At the rev-vdW-DF2 level, NH3 adsorbed on Si-terminated NbSi2(10-12) shows a shortest N–Nb bond length between adsorbate and surface of 2.40 Å and a d_max(N-H) within the adsorbate of 1.03 Å.